According to HSE06 hybrid DFT, a Sr substitutional on Ga in cubic GaSb has a distance from the Sr atom to its nearest neighbour, Sb (charge +1) of 3.09 Å, a displacement of the Sr atom from the lattice site (charge +1) of 1.39 Å, a distance from the Sr atom to its nearest neighbour, Sb (charge 0) of 3.07 Å and a displacement of the Sr atom from the lattice site (charge 0) of 1.31 Å.